Q: What does SevenNet-0 (machine-learned potential) give for Zr4VCr3Ge4 (C2/m) (remark: doubtful: the cell and its end members may not have kept one structure)?
A: The ZrVGe–ZrCrGe mixing energy (I4/mmm endmembers as reference) is -7.176 meV/atom.

Task: estimate the SevenNet-0 (machine-learned potential) result for Zr₂VCrGe₂ (Immm) (remark: doubtful: the cell and its end members may not have kept one structure).
Answer: ZrVGe–ZrCrGe mixing energy (I4/mmm endmembers as reference) -12.93 meV/atom